Q: What does HSE06 with spin-orbit coupling where it matters, averaged at 300 K give for CaIn3P3 in P3m1?
A: The mean hole mass in HSE06 is 0.24 mₑ.